According to r2SCAN+rVV10, wurtzite-structure GaN containing 8.33 at.% zinc and 8.33 at.% titanium relative to total cations ((0001) film at 0% biaxial strain, one quasi-random Ga40Zn4Ti4N48 cell) has a u_avg (wurtzite internal parameter) of 0.3782.

At the r2SCAN+rVV10 level, wurtzite-type Al0.75Sc0.25N containing Hf at 6.25% of cation sites and charge-balancing cation vacancies at 2.08% of cation sites ((0001) film at 0% biaxial strain, one quasi-random Al32Sc12Hf3N48 cell) shows a u_avg (wurtzite internal parameter) of 0.4039.

At the r2SCAN+rVV10 level, wurtzite-structure GaN with 8.33% of its cation sites occupied by In ((0001) film at -1% biaxial strain, one quasi-random Ga44In4N48 cell) shows a u_avg (wurtzite internal parameter) of 0.3744.